Compound; Case; Method; Remark; Intrinsic atomic orbital (IAO) charge of the S atom (charge state +4) [e]
an O vacancy with added S near the interface of amorphous Al2O3 on amorphous InGa3Zn2O8; 0.7 Å into the amorphous Al2O3 from interface 1; HSE; "one site in one model; its depth differs with its charge"; 0.80